Calculated properties

At the r2SCAN meta-GGA level, La2AgAl5 (#63) shows a C44 of 27.2 GPa, a C55 of 57.4 GPa and a C66 of 41.7 GPa.

According to r2SCAN meta-GGA, LiGeNbO5 (#62) has a C11 of 159 GPa, a C12 of 67.0 GPa, a C13 of 63.9 GPa, a C22 of 249 GPa, a C23 of 82.8 GPa and a C33 of 140 GPa.

According to r²SCAN+rVV10, C8H20Br2CoO6 (#2) has a C44 of 7.9 GPa, a C55 of 9.1 GPa, a C66 of 15.2 GPa, a C14 of -1.5 GPa, a C15 of 1.7 GPa and a C16 of 9.4 GPa.

According to r2SCAN meta-GGA, Ba2Zr2O5 (#74) has a C44 of 77.2 GPa, a C55 of 68.8 GPa and a C66 of 79.4 GPa.